Calculated properties

At the r2SCAN+rVV10 level, a surface N atom (bonded to 5 Ti, and to Al of the adsorbate; level with the adsorbate-free surface's top heavy atom) beside the adsorbed product of the step AlMe3 → AlMe2* + Me* on pristine TiN(100) (at a coverage of 0.86/nm²) (remark: the program warned about the relaxation's electronic state; the product may have lower forms) shows a shortest bond length N-Ti of 2.10 Å, a longest bond length N-Ti of 2.24 Å and a bond length N-Al (to the adsorbate) of 1.92 Å.